[PET-MAD-S 1.6 (machine-learned potential)] La4YGa5 (P4/mmm, no. 123) (remark: doubtful: it relaxed to a cell whose proportions differ from the given one's by over 8%): mean atomic volume = 26 Å³ per atom
[r²SCAN] TiTa6W5 (Immm), (001) surface, 20.5 Å film: electronic density of states near the Fermi level (within about 0.2 eV) = 0.878 states/eV per atom
[SOGGA] Ba4PdSeI2 (P2/m, no. 10): electronic density of states near the Fermi level (within about 0.4 eV) = 0.723 states/eV per atom
[HSE12] Cd4ZnHgS6 (Cm): calculated band gap = 2.2 eV
[HSE] In3Al4N7 (Imm2, no. 44): calculated largest gap near EF = 1.961 eV, calculated electronic gap between occupied and empty levels = 1.961 eV
[HSE] Hf2Zn (I4/mmm), Zr substituting for Hf, 1 in 18: ΔE_sub = 0.0 eV
[HSEsol] (10-10)-oriented MgYAl surface (P6_3/mmc, no. 194), 8.7 Å film (remark: doubtful: it includes the strain energy of another functional's geometry): surface formation energy = 1.6 J m⁻²
[r²SCAN+rVV10] MnAlF5 (Cmcm), Ge substituting for Al, 1 in 6 (remark: doubtful: the run may have ended in a false, metastable or unconverged electronic or spin state): calculated largest gap near EF = 1.607 eV, calculated electronic gap between occupied and empty levels = 0.615 eV
[GGA-PBEsol] Pt3GeBi5, (10-10)-cut slab, about 11 Å thick (on the ordered crystal's own axes): WF = 4.3 eV
[r²SCAN] NbW4Si10 (I4/mmm, no. 139), As substituting for Si (AsSi) (site 3 of 5), 5% As: electronic density of states near the Fermi level (within about 0.4 eV) = 0.173 states/eV per atom
[HSE12s] Ni2Sn3, (0001) film, about 12 Å thick (remark: doubtful): WF = 4.0 eV
[r²SCAN+D3(BJ)] ordered GaSe0.5S0.5 (P-3m1, no. 164): mean atomic volume = 23 Å³ per atom
[HSE] LaY5Sb3As3 (Cm, no. 8): calculated band gap = 0.0 eV
[r²SCAN] Ag2PO4 (Fddd) (remark: doubtful: it relaxed to a cell whose proportions differ from the given one's by over 8%): formation energy = -1.3 eV atom⁻¹
[r²SCAN] Sc4PS4 (I4/m), neutral Sc vacancy, 36-atom cell, from the pure elements: formation energy = 3.6 eV
[HSE12s] ordered In0.5Ga0.5Se (Pmma, no. 51), atomically thin sheet, 1 layer: calculated min. direct gap = 2.651 eV
[GGA-PBEsol] (101)-oriented PdIn4 surface (P4/nbm, no. 125), 4.3 Å film: surface formation energy = 0.7 J m⁻²
[OFR2] IrCo2Ni (P4/mmm, no. 123): electronic density of states near the Fermi level (within about 0.4 eV) = 1.171 states/eV per atom, electron spin polarization in an energy window around EF = -23.32 %, largest on-site spin moment = 1.795 μ_B
[GGA-PBEsol] InAlSe2 (P-1), (110) surface, 14.1 Å film: calculated min. direct gap = 1.130 eV
[PET-OMat-S (machine-learned potential)] TiMoCoAl (F-43m), Mn substituting for Mo, 1 in 8: ΔE_sub = -0.7 eV
[r²SCAN] Ca4Ag3Ge (R-3m, no. 166), neutral Ca monovacancy (VCa) (8-fold site), 32-atom cell: electronic density of states near the Fermi level (within about 0.4 eV) = 0.412 states/eV per atom
[r²SCAN] La2PdCu3Al4 (P-4m2, no. 115), Sn substituting for Al (SnAl) (site 1 of 3), 1 in 16: unit-cell parameter a = 4.312 angstrom, cell length c = 10.28 angstrom, ⟨d⟩ from the doped site to its 4 NNs = 2.617 angstrom, volume change per atom = 0.890 %
[PBEsol0+SOC] TaNbSnO6 (C2, no. 5): mean atomic volume = 13 Å³ per atom
[r²SCAN] (010)-oriented Ti4In surface (Immm, no. 71), 3.9 Å film: WF = 3.6 eV
[SCAN+rVV10] BaPo (Fm-3m, no. 225): electron effective mass m* = 0.36 m_e
[PET-OMat-S+D3(BJ) (machine-learned potential)] Rb2Se5 (C2/m, no. 12), neutral Rb monovacancy (VRb), 28-atom cell, Se-rich: formation energy = 0.5 eV
[MACE-MPA-0 (machine-learned potential)] MgGaAs (C2, no. 5) (remark: doubtful): Hill shear modulus = 17.03 GPa, Young's modulus E in the Hill approximation = 46.10 GPa, isotropic Poisson ratio (VRH) = 0.354, longitudinal sound speed in the polycrystalline material = 4.334 km s⁻¹, aggregate shear-wave velocity VS = 2.061 km s⁻¹, θD from elastic constants = 241.6 K
[HSEsol] (101)-oriented MgSc4Al5 surface (P4/mmm, no. 123), 9.3 Å film (remark: doubtful: it includes the strain energy of another functional's geometry): surface formation energy = 1.5 J m⁻²
[MACE-MPA-0+D3(BJ) (machine-learned potential)] ordered Hf0.8Zr0.2S0.2Se1.8 (P3m1, no. 156), neutral Hf monovacancy (VHf) (site 1 of 4), 45-atom cell, from the pure elements: formation energy = 7.3 eV
[r²SCAN] Co5Al2Ga4 (Imm2): formation energy = -0.3 eV atom⁻¹
[r²SCAN] (11-20)-oriented Mg2PtSn surface (P6_3/mmc, no. 194), 11.5 Å film: WF = 4.2 eV
[r²SCAN+SOC] HfNbN2 (P-6m2, no. 187), C substituting for N (CN) (next to 3 Hf and 3 Nb), 1 in 24 (remark: doubtful: it includes the strain energy of another functional's geometry): ΔE_sub = 1.3 eV